With HSEsol, we obtain for CoBiS4 (C2/m) a calculated VBM–CBM gap of 0.0 eV.
Calculations on GaAl4As4Sb (Imm2) with PET-MAD-S 1.6+D3(BJ) (machine-learned potential) yield a cell volume per atom of 24 Å³ per atom.
Calculations on GaBrI2 (Cm) with r²SCAN+D3(BJ) yield an effective mass of electrons of 0.48 m₀.
Calculations on Sn2TaNbO7 (Cm) (ε_[001] = +1%, uniaxial) with revTPSS yield a calculated VBM–CBM gap of 1.7 eV.
Calculations on 3R-MoS2 with HSE06+D3(BJ) yield a calculated VBM–CBM gap of 1.5 eV.
With r²SCAN, we obtain for YNbSe4 (C2/c) (+2% equibiaxial strain in (010)) (remark: without LO-TO splitting) a maximum zone-center phonon frequency (no LO-TO splitting) of 273 cm-1.
With HSE, we obtain for InGa3P2As2 (R3m) (+3.38% shear strain between [0001] and [1-100]) a calculated minimum direct band gap of 0.981 eV, a strain energy of 3.320 meV atom⁻¹ and a σ_shear of 1.381 GPa.
Measurements on TaB (Cmcm) find a band gap of 0 eV (a metal, no gap). Calculations on CrB-type TaB with HSE03 yield a calculated VBM–CBM gap of 0.0 eV.
Calculations on AgGeNO (Pmc21) with r²SCAN+D3(BJ)-ATM yield a static dielectric constant κ of 8.
With r²SCAN, we obtain for InB5P6 (R3) a formation energy per atom of -0.2 eV/atom.
With SCAN+rVV10, we obtain for ordered Cs1.5Li1.5As (R-3m) a cell volume per atom of 33 Å³ per atom.
With rev-vdW-DF2, we obtain for Mo3TiC2Ge2 (P3m1) a calculated VBM–CBM gap of 0.0 eV.
With PBEsol+SOC, we obtain for Ti3RhCo2 (P4/mmm) a density of electronic states g(E) within roughly 0.2 eV on either side of the Fermi level of 1.172 states/eV per atom, a maximum local spin moment of 0.577 μB and a magnitude of the largest atomic orbital magnetic moment of 0.025 μB.
With SG4, we obtain for Cd2Hg2SeS2Te (Pm) (ε_[010] = +2%, uniaxial) (remark: doubtful: differences from other cells or methods may come from unequal k-meshes, smearings or other settings) a lowest zone-center optical phonon frequency (negative if imaginary) of 17.72 cm-1.
Calculations on Cd5OS4 (I-4m2) with r²SCAN yield a calculated VBM–CBM gap of 1.2 eV.
With GGA-PBEsol, we obtain for ordered ZnSe0.2Te0.8 (I-4) an elastic stiffness coefficient c13 of 42.11 GPa, an elastic stiffness coefficient c33 of 74.21 GPa, an elastic stiffness coefficient c44 of 33.51 GPa, a ν_VRH of 0.296, a polycrystalline P-wave velocity of 3.888 km/s and a vt (polycrystal) of 2.094 km/s.